Computed values

With r²SCAN, we obtain for an O atom (bonded to 2 Ga and 1 Zn; 3.66 Å from the defect) at an O vacancy holding one H (charge -1; as H on metal; the missing O was bonded to 1 Ga and 3 Zn; nearest metals Zn at 2.0 Å, Ga at 2.2 Å, Zn at 2.5 Å, Zn at 2.5 Å and Zn at 2.7 Å) in reduced-density amorphous InGaZnO4 (ρ = 5.53 g cm⁻³) (remark: such values missed their lab check; a learned potential made the glass; it may ionize in a larger cell; metals trap two of the electrons, and in HSE06 such forms are almost never as stable as charge +1) a quadrupole coupling C_Q of ¹⁷O of 5.05 MHz and a field-gradient asymmetry η of 0.23.
With HSE06//r²SCAN+rVV10, we obtain for the reaction 1/2 H2(g) → H(surface) on H-covered Si(111) at 5.2 H atoms/nm², starting from the clean (2×2) reconstruction with adatoms and rest atoms (cell area 1.53 nm²) (remark: r2SCAN+rVV10 missed its lab check on metals; a rebuilt layer, which a real surface needn't reach) a mean reaction energy (from zero up to this coverage) of -0.99 eV and a mean reaction energy (from 3.9 per nm² up to this coverage) of -1.08 eV.
With DLPNO-CCSD(T)/CBS//B3LYP-D4 plus ωB97M-V/SMD solvation, we obtain for the aqueous-phase reaction between OH⁻ and SiH(OH)2–OSiH3 (hydrogen silsesquioxane cluster model) that breaks the Si–O bond (3 added explicit waters, c(etchant) = 1 mol/L, along the associative path) (remark: this method missed its lab check) a Gibbs energy barrier at 25 °C (largest rise from the reactants or any minimum reached first) of 54.0 kJ/mol and a log10 of the Eyring rate per bond in s⁻¹ (25 °C, 1 mol/L of etchant) of 3.3.
Calculations on the reaction Ru(tmm)(CO)3 → Ru(tmm)(CO)2* + CO* (Ru(tmm)(CO)3 = tricarbonyl(trimethylenemethane)ruthenium) at a full inhibitor layer of ethanethiol (bound by EtSH → C2H5S* + ½ H2; 6.3 per nm²) on bare Ru(0001) surface (supercell area of 1.57 nm²) with r²SCAN+rVV10 (remark: a spectator ligand has slipped on or left its metal; an unconfirmed saddle; the inhibitors move aside, over an unknown barrier) yield a reacting Ru-C distance at the transition state (shorter of two) of 1.87 Å, a reacting Ru-C distance at the transition state (longer of two) of 2.73 Å and a reacting Ru-Ru distance at the transition state of 2.95 Å.